Computed values

Crystal; Symmetry; System; Theory; Result
InBSb2; P-4m2; -; PBEsol; "basal-plane ρλ 95.01 10⁻¹⁶ Ω m²; c-axis resistivity–mean free path product 110.8 10⁻¹⁶ Ω m²; Poisson's ratio from the Hill-averaged bulk and shear moduli 0.304; hardness (Vickers, empirical estimate) 4.229 GPa; longitudinal wave speed cL in a polycrystal 4.056 km s⁻¹; transverse acoustic velocity vT in polycrystalline form 2.152 km s⁻¹"
Si3C; R3m; at 10 GPa; PBEsol; "basal-plane ρλ 10.44 10⁻¹⁶ Ω m²; c-axis resistivity–mean free path product 12.30 10⁻¹⁶ Ω m²"
PtPdAgGa intermetallic; P4mm; same cell size and shape as PtPdAgAl; PBEsol; "basal-plane ρλ 13.13 10⁻¹⁶ Ω m²; c-axis resistivity–mean free path product 9.036 10⁻¹⁶ Ω m²"
WPt3 intermetallic; I4/mmm; -; PBEsol; "basal-plane ρλ 7.893 10⁻¹⁶ Ω m²; c-axis resistivity–mean free path product 14.46 10⁻¹⁶ Ω m²"
CaLaIr intermetallic; P3m1; same cell size and shape as SrLaIr; PBEsol; "basal-plane ρλ 44.15 10⁻¹⁶ Ω m²; c-axis resistivity–mean free path product 35.78 10⁻¹⁶ Ω m²"
RuRh2Pt intermetallic; P4/mmm; -; r²SCAN; "basal-plane ρλ 4.444 10⁻¹⁶ Ω m²; c-axis resistivity–mean free path product 7.206 10⁻¹⁶ Ω m²"
calcium nickel silicide (CaNiSi2); R-3m; -; r²SCAN; "basal-plane ρλ 13.91 10⁻¹⁶ Ω m²; c-axis resistivity–mean free path product 23.40 10⁻¹⁶ Ω m²"
Zn3Ir intermetallic; I4/mmm; -; PBEsol; "basal-plane ρλ 12.36 10⁻¹⁶ Ω m²; c-axis resistivity–mean free path product 11.41 10⁻¹⁶ Ω m²"
PtCu; P4/nmm; -; SG4; "basal-plane ρλ 6.011 10⁻¹⁶ Ω m²; c-axis resistivity–mean free path product 12.88 10⁻¹⁶ Ω m²"
Pt2PdGa intermetallic; P4/mmm; -; r²SCAN; "basal-plane ρλ 7.608 10⁻¹⁶ Ω m²; c-axis resistivity–mean free path product 10.85 10⁻¹⁶ Ω m²"
Pd3Zn intermetallic; P-6m2; -; r²SCAN; "basal-plane ρλ 7.818 10⁻¹⁶ Ω m²; c-axis resistivity–mean free path product 15.52 10⁻¹⁶ Ω m²"
BaSnTe; P-6m2; -; r²SCAN; "basal-plane ρλ 21.55 10⁻¹⁶ Ω m²; c-axis resistivity–mean free path product 17.65 10⁻¹⁶ Ω m²"
β-tin; I4_1/amd; -; optB88-vdW; "basal-plane ρλ 7.957 10⁻¹⁶ Ω m²; c-axis resistivity–mean free path product 9.917 10⁻¹⁶ Ω m²"
BaMgCd; P-6m2; on the lattice of BaMgAg; SG4; "basal-plane ρλ 15.70 10⁻¹⁶ Ω m²; c-axis resistivity–mean free path product 14.10 10⁻¹⁶ Ω m²"
Ru2GaP; P4/mmm; -; r²SCAN; "basal-plane ρλ 10.90 10⁻¹⁶ Ω m²; c-axis resistivity–mean free path product 17.21 10⁻¹⁶ Ω m²"
Mo2CuAl intermetallic; I4/mmm; same cell size and shape as V2CuAl; PBEsol; "basal-plane ρλ 6.842 10⁻¹⁶ Ω m²; c-axis resistivity–mean free path product 13.43 10⁻¹⁶ Ω m²"